Zn₃CoO₄ [P3m1] / HSE06 / maximum on-site magnetic moment: 2.49 μ_B / saturation magnetization: 0.00 T / energy of the lowest non-ferromagnetic order relative to the ferromagnetic state: -44 meV per magnetic atom
TaOsIr [Cmmm] / r²SCAN / critical tensile strain εc at peak stress: 28 % / ideal tensile strength in the [001] direction: 56.4 GPa
Ti₂Nb₃Fe₁₀Sn₅ [Imm2] / PBEsol+DMFT at 600 K with a fixed double counting, paramagnetic / DMFT gap in the paramagnetic phase: 0.0 eV / maximum root-mean-square z component of the instantaneous local moment in DMFT: 2.32 μ_B / largest dynamically screened local magnetic moment along a single axis in the paramagnetic phase (DMFT): 1.80 μ_B
CaCu₃O₄ [Pm-3n] / r²SCAN / bulk modulus K: 168 GPa
Pd3AgGe [Amm2] / r²SCAN / mass density: 10.22 g cm⁻³ / energy relative to competing phases: 35 meV per atom / atomisation energy per atom: 4.14 eV/atom / N(EF): 0.27 per eV per atom
LiBa₂BiO [P4/mmm] / HSE06 with spin-orbit coupling / bandgap calculated using HSE06 with SOC: 0.11 eV / signed inversion gap at the HSE06 level (positive if normal, negative if inverted): -0.57 eV
YSc₂O₄ [Pm] / r²SCAN / bulk modulus K: 166 GPa
KNaTiF₆ [P2₁2₁2₁] / r²SCAN / atomic volume: 15.2 Å^3/atom
β-lithium antimonide, compare: structure / RPBE against the same structure relaxed again / E − E_ref (RPBE, ref: lower-energy structure in the trial report): 6 meV per atom
V₅NiIn₂ [I4/mcm] / r²SCAN / total magnetic moment per atom: 0.00 μ_B/atom
KNbMoO₆ [P4bm] / r²SCAN+rVV10 / mass density: 4.39 g cm⁻³ / energy relative to competing phases: 45 meV per atom / atomisation energy per atom: 5.89 eV/atom
SrCaMoTe₄ [P2/m] / r²SCAN / ΔHf: -1.22 eV/atom
BiFe₂SbO₆ [Cmc2₁] / r²SCAN / total magnetic moment per atom: 0.00 μ_B/atom
Ag₂MoS₄ [I-42m] / r²SCAN / total magnetic moment per atom: 0.00 μ_B/atom
CmCo₃B₂ [P6/mmm] / r²SCAN / calculated VBM–CBM gap: 0.00 eV
BaMo₂O₆ [P-1] / r²SCAN / ΔHf: -2.48 eV/atom
K₂ZnO(O₂) [Cmc2₁] / derived from G0W0 from HSE06 / G0W0 correction to the HSE06 band gap: 1.65 eV
wurtz-stannite Ag₂CdGeS₄ / r²SCAN / mass density: 4.78 g cm⁻³ / energy relative to competing phases: -10 meV per atom / atomisation energy per atom: 3.26 eV/atom [measured: density = 4.8334 g/cm³ (orthorhombic, Pmn2_1, X-ray density)]
GaTi₈N₄ [I4/m] / r²SCAN+DMFT at 600 K, paramagnetic / m*/m_DFT from DMFT: 1.20 / γ per formula unit (DMFT): 19.0 mJ/(mol K²) / maximum root-mean-square z component of the instantaneous local moment in DMFT: 1.54 μ_B / largest dynamically screened local magnetic moment along a single axis in the paramagnetic phase (DMFT): 0.10 μ_B / DMFT gap in the paramagnetic phase: 0.0 eV
CsBI4 [Pnma] / HSE06 / calculated smallest direct band-gap energy Eg,dir: 3.51 eV
RuVO₄ [Cc] / r²SCAN+U / mass density: 5.82 g cm⁻³ / N(EF): 0.125 per eV per atom
ZrRu₂O₇ [Pnna] / r²SCAN+rVV10 / total magnetic moment per atom: 0.00 μ_B/atom
Fe2TaGa [Fm-3m] / r²SCAN / atomic volume: 13.3 Å^3/atom
BaY₂WTe₆ [P2₁/m] / r²SCAN / mass density: 5.72 g cm⁻³ / energy relative to competing phases: 66 meV per atom / atomisation energy per atom: 4.45 eV/atom / N(EF): 0.12 per eV per atom